Computed values

[r2SCAN+rVV10] Rb3K2BaBr6 (C2/m): plasma frequency = 1.82 eV, rms Fermi velocity = 4.04 ×10⁵ m/s, resistivity times mean free path = 66.0 ×10⁻¹⁶ Ω m², lowest plasma frequency = 1.32 eV, highest plasma frequency = 2.38 eV, resistivity times mean free path along best axis = 39.6 ×10⁻¹⁶ Ω m²
[r2SCAN] Ag1 In4 Sn4 (I4̄2m): plasma frequency = 6.38 eV, rms Fermi velocity = 9.27 ×10⁵ m/s, resistivity times mean free path = 11.9 ×10⁻¹⁶ Ω m², lowest plasma frequency = 6.21 eV, highest plasma frequency = 6.46 eV, resistivity times mean free path along best axis = 11.6 ×10⁻¹⁶ Ω m²
[r2SCAN] fcc Ag: plasma frequency = 9.33 eV, rms Fermi velocity = 15.0 ×10⁵ m/s, resistivity times mean free path = 8.52 ×10⁻¹⁶ Ω m²; vs measured: plasma energy 9 eV
[r2SCAN] Bi2 Hf6 Zn1 (P6̄2m): plasma frequency = 2.72 eV, rms Fermi velocity = 3.93 ×10⁵ m/s, resistivity times mean free path = 26.3 ×10⁻¹⁶ Ω m², lowest plasma frequency = 1.72 eV, highest plasma frequency = 4.03 eV, resistivity times mean free path along best axis = 11.8 ×10⁻¹⁶ Ω m²
[r2SCAN] H2 La1 Rh1 (P4/mmm): plasma frequency = 5.54 eV, rms Fermi velocity = 6.57 ×10⁵ m/s, resistivity times mean free path = 11.0 ×10⁻¹⁶ Ω m², lowest plasma frequency = 4.02 eV, highest plasma frequency = 6.16 eV, resistivity times mean free path along best axis = 9.33 ×10⁻¹⁶ Ω m²
[r2SCAN] Hf4 Ni1 Pd1 (P4/mcc): plasma frequency = 1.74 eV, rms Fermi velocity = 2.05 ×10⁵ m/s, resistivity times mean free path = 36.1 ×10⁻¹⁶ Ω m², lowest plasma frequency = 1.46 eV, highest plasma frequency = 2.20 eV, resistivity times mean free path along best axis = 25.5 ×10⁻¹⁶ Ω m²
[r2SCAN] La2 Mg6 Sn3 (P6̄2m): plasma frequency = 1.60 eV, rms Fermi velocity = 3.83 ×10⁵ m/s, resistivity times mean free path = 76.7 ×10⁻¹⁶ Ω m², lowest plasma frequency = 1.49 eV, highest plasma frequency = 1.80 eV, resistivity times mean free path along best axis = 64.3 ×10⁻¹⁶ Ω m²
[r2SCAN] V12RhPt3 (Pmmm): plasma frequency = 2.61 eV, rms Fermi velocity = 1.81 ×10⁵ m/s, resistivity times mean free path = 14.9 ×10⁻¹⁶ Ω m², lowest plasma frequency = 2.27 eV, highest plasma frequency = 2.86 eV, resistivity times mean free path along best axis = 12.6 ×10⁻¹⁶ Ω m²
[r2SCAN] Co6 Mn5 Si1 (Immm): plasma frequency = 2.57 eV, rms Fermi velocity = 2.36 ×10⁵ m/s, resistivity times mean free path = 20.0 ×10⁻¹⁶ Ω m², lowest plasma frequency = 2.47 eV, highest plasma frequency = 2.65 eV, resistivity times mean free path along best axis = 18.8 ×10⁻¹⁶ Ω m²
[r2SCAN] Ca4 In1 Ir1 (P1̄): plasma frequency = 2.17 eV, rms Fermi velocity = 3.66 ×10⁵ m/s, resistivity times mean free path = 41.2 ×10⁻¹⁶ Ω m², lowest plasma frequency = 1.85 eV, highest plasma frequency = 2.58 eV, resistivity times mean free path along best axis = 31.3 ×10⁻¹⁶ Ω m²
[r2SCAN] Mg1 Sn1 Ta1 (P4/nmm): plasma frequency = 4.02 eV, rms Fermi velocity = 5.94 ×10⁵ m/s, resistivity times mean free path = 19.2 ×10⁻¹⁶ Ω m², lowest plasma frequency = 1.93 eV, highest plasma frequency = 4.73 eV, resistivity times mean free path along best axis = 14.2 ×10⁻¹⁶ Ω m²
[r2SCAN] Ca3Au4Ge4 (Immm): plasma frequency = 4.36 eV, rms Fermi velocity = 6.00 ×10⁵ m/s, resistivity times mean free path = 16.6 ×10⁻¹⁶ Ω m², lowest plasma frequency = 4.06 eV, highest plasma frequency = 4.77 eV, resistivity times mean free path along best axis = 14.9 ×10⁻¹⁶ Ω m²
[r2SCAN] Ir2 Nb5 V1 (P4̄m2): plasma frequency = 3.96 eV, rms Fermi velocity = 4.21 ×10⁵ m/s, resistivity times mean free path = 14.1 ×10⁻¹⁶ Ω m², lowest plasma frequency = 3.82 eV, highest plasma frequency = 4.03 eV, resistivity times mean free path along best axis = 13.7 ×10⁻¹⁶ Ω m²
[r2SCAN] ScNi7 (Fm-3m): plasma frequency = 4.47 eV, rms Fermi velocity = 2.81 ×10⁵ m/s, resistivity times mean free path = 8.03 ×10⁻¹⁶ Ω m², spin polarisation of current = 15 %
[r2SCAN] Au1 Ca1 Cu1 (C2/m): plasma frequency = 4.89 eV, rms Fermi velocity = 7.58 ×10⁵ m/s, resistivity times mean free path = 16.2 ×10⁻¹⁶ Ω m², lowest plasma frequency = 4.38 eV, highest plasma frequency = 5.38 eV, resistivity times mean free path along best axis = 13.4 ×10⁻¹⁶ Ω m²
[r2SCAN] Ag2 Sn4 Y3 (C2/m): plasma frequency = 2.98 eV, rms Fermi velocity = 5.55 ×10⁵ m/s, resistivity times mean free path = 32.0 ×10⁻¹⁶ Ω m², lowest plasma frequency = 2.44 eV, highest plasma frequency = 3.29 eV, resistivity times mean free path along best axis = 27.5 ×10⁻¹⁶ Ω m²
[r2SCAN] Rh9 Ta2 W1 (P4/mmm): plasma frequency = 5.09 eV, rms Fermi velocity = 5.45 ×10⁵ m/s, resistivity times mean free path = 11.0 ×10⁻¹⁶ Ω m², lowest plasma frequency = 4.69 eV, highest plasma frequency = 5.28 eV, resistivity times mean free path along best axis = 10.2 ×10⁻¹⁶ Ω m²
[r2SCAN] Ba1 N2 (I4/mmm): plasma frequency = 0.63 eV, rms Fermi velocity = 1.96 ×10⁵ m/s, resistivity times mean free path = 290 ×10⁻¹⁶ Ω m², lowest plasma frequency = 0.45 eV, highest plasma frequency = 0.88 eV, resistivity times mean free path along best axis = 176 ×10⁻¹⁶ Ω m²
[r2SCAN] Ni3 Sn4 Y2 Zn1 (P4̄m2): plasma frequency = 4.64 eV, rms Fermi velocity = 6.67 ×10⁵ m/s, resistivity times mean free path = 15.6 ×10⁻¹⁶ Ω m², lowest plasma frequency = 4.00 eV, highest plasma frequency = 4.93 eV, resistivity times mean free path along best axis = 13.7 ×10⁻¹⁶ Ω m²
[r2SCAN] Zr3AuN (Cmcm): plasma frequency = 3.19 eV, rms Fermi velocity = 3.28 ×10⁵ m/s, resistivity times mean free path = 17.2 ×10⁻¹⁶ Ω m², lowest plasma frequency = 2.56 eV, highest plasma frequency = 3.82 eV, resistivity times mean free path along best axis = 13.4 ×10⁻¹⁶ Ω m²
[r2SCAN] Ba2CuO4 (I4/mmm): plasma frequency = 3.10 eV, rms Fermi velocity = 4.02 ×10⁵ m/s, resistivity times mean free path = 25.1 ×10⁻¹⁶ Ω m², lowest plasma frequency = 0.79 eV, highest plasma frequency = 3.76 eV, resistivity times mean free path along best axis = 18.1 ×10⁻¹⁶ Ω m²
[r2SCAN] Sr2Al3Si (Pmm2): plasma frequency = 2.99 eV, rms Fermi velocity = 5.34 ×10⁵ m/s, resistivity times mean free path = 30.7 ×10⁻¹⁶ Ω m², lowest plasma frequency = 2.81 eV, highest plasma frequency = 3.09 eV, resistivity times mean free path along best axis = 28.1 ×10⁻¹⁶ Ω m²
[r2SCAN] LaYCu2As4 (P4mm): plasma frequency = 5.22 eV, rms Fermi velocity = 10.6 ×10⁵ m/s, resistivity times mean free path = 21.3 ×10⁻¹⁶ Ω m², lowest plasma frequency = 0.99 eV, highest plasma frequency = 6.35 eV, resistivity times mean free path along best axis = 14.4 ×10⁻¹⁶ Ω m²
[r2SCAN] La1 Ti1 Zr1 (P4/nmm): plasma frequency = 3.50 eV, rms Fermi velocity = 3.35 ×10⁵ m/s, resistivity times mean free path = 14.0 ×10⁻¹⁶ Ω m², lowest plasma frequency = 2.86 eV, highest plasma frequency = 3.78 eV, resistivity times mean free path along best axis = 12.0 ×10⁻¹⁶ Ω m²